Q: What does r²SCAN molecular dynamics give for the recoil ejection of Co from the surface of adsorbate-free Co(0001) (one run with a 8.514 eV kick on the outermost Co, bonded to the surface by 9 Co-Co bonds, 50° from the outward normal at a random open azimuth, 0.63 nm² surface cell at 0 K)?
A: The rise of the Co (at 117.78 fs) is 3.53 Å, the rise of the Co (at 148.63 fs) is 4.01 Å and the rise of the Co (at 194.07 fs) is 4.52 Å.